DFT results

RPBE//rev-vdW-DF2 predicts that the reaction Mo(CH2CHCH2)Cp(CO)2* → Mo(CH2CCH2)Cp(CO)2* + H* on Mo(321) precovered with 1.8 (Cp) per nm² (1.67 nm² cell) has a saddle-point energy with respect to the gaseous reactant of -0.16 eV.

r2SCAN+rVV10//rev-vdW-DF2 gives the reaction Rh(acac)(CO)2* → Rh(CH3C(O)CHC(CH2)O)(CO)2* + H* on Rh(211) precovered with 5.6 Al per nm² (1.78 nm² cell, acac: acetylacetonate) (remark: the same calculation in rev-vdW-DF2 missed its lab check on clean surfaces' barriers; the slab's lower magnetic state isn't used) a saddle-point energy with respect to the gaseous reactant of -4.89 eV.

RPBE//rev-vdW-DF2 gives the bond-breaking step (CH3)2NNH2* → CH3N(CH2)NH2* + hydrogen adatom on ruthenium (0001) with a preadsorbed C2H5 density of 4.9 nm⁻² (1.02 nm² cell) (remark: the layer has a lower arrangement that the search missed; the search may have missed a lower arrangement of the layer; any barrier to entering the layer is left out) a saddle-point energy with respect to the gaseous reactant of 1.56 eV.

RPBE//rev-vdW-DF2 gives CH3OH* dissociation into CH3O* + H* on the Ir(111) surface at an acac coverage of 1.9 nm⁻² (1.61 nm² cell, acac: acetylacetonate) (remark: the barrier may be too high, as the path starts above the reactants' lowest state; any barrier to entering the layer is left out) a saddle-point energy with respect to the gaseous reactant of 0.71 eV.